DFT results

We ran r²SCAN on a C dangling bond (backed by three Si) with added S near the interface of SiO2 on the polar faces of 4H-SiC (1.0 Å into the 4H-SiC from interface 2, the C face, (000-1), of 4H-SiC against SiO2) (remark: one site in one model; a lower structure may be missing; the same calculation in HSE06 missed its lab check) and found that its +1/0 trap level above the valence band edge of 4H-SiC is 0.27 eV and its 0/-1 trap level above the valence band edge of 4H-SiC is 1.24 eV.